O vacancy complexed with NH near the m-HfO2(001)/a-SiO2 heterointerface, at a depth of 0.2 Å in monoclinic HfO2 from interface 1
functional: HISS
remark: one site in one model; the defect moves or rebonds away from this site; not checked against measurements
binding energy (positive if bound) relative to a free NH radical (charge +2 before and after): -0.45 eV
binding energy (positive if bound) relative to a free NH radical (Fermi level at the VBM of monoclinic HfO2): -0.45 eV
binding energy (positive if bound) relative to a free NH radical (Fermi level at mid-gap of monoclinic HfO2): 2.95 eV

O vacancy with added NH near the interface of amorphous HfO2 on single-layer WS2, 1.1 angstroms inside the HfO2 (amorphous) from interface 1
functional: HSE06+D3(BJ)
remark: one site in one model; the defect moves or rebonds away from this site; a lower structure may be missing; not checked against measurements
binding energy (positive if bound) relative to a free NH radical (Fermi level at mid-gap of monolayer WS2): 2.75 eV
binding energy (positive if bound) relative to a free NH radical (Fermi level at the CBM of monolayer WS2): 4.82 eV

O vacancy decorated with NH near the interface of amorphous Al2O3 on amorphous SiO2, 0.6 angstroms inside the Al2O3 (amorphous) from interface 1
functional: r2SCAN
remark: one site in one model; a lower structure may be missing; not checked against measurements
binding energy (positive if bound) relative to a free NH radical (charge +2 before and after): 2.16 eV
binding energy (positive if bound) relative to a free NH radical (Fermi level at the VBM of amorphous Al2O3): 3.02 eV

O vacancy with added NH near the interface of SiO2 on the polar faces of 4H-SiC (model 3), 0.8 Å into the amorphous SiO2 from interface 1, the Si face (0001) of 4H-SiC against SiO2
functional: HISS
remark: one site in one model; the carrier is trapped on other atoms nearby; the passivant doesn't stay bonded at the defect; its rebonding leaves an atom further out short of a bond; not checked against measurements
binding energy (positive if bound) relative to a free NH radical (charge -1 before and after): 5.17 eV

O vacancy decorated with NH near the interface of amorphous HfO2 on amorphous In2O3, 5.4 angstroms inside the HfO2 (amorphous) from interface 1
functional: r2SCAN
remark: one site in one model; a nearby site is lower; a lower state of another sort isn't counted; a lower structure may be missing; the passivant doesn't stay bonded at the defect; includes a wider rearrangement of the stack; an unsure charge correction; its depth differs with its charge; not checked against measurements
binding energy (positive if bound) relative to a free NH radical (Fermi level at the VBM of amorphous In2O3): 5.25 eV
binding energy (positive if bound) relative to a free NH radical (Fermi level at mid-gap of amorphous In2O3): 3.05 eV